Computed values

Calculations on Y3O (R-3c, no. 167) with r²SCAN yield a volume of 23.3 Å³/atom.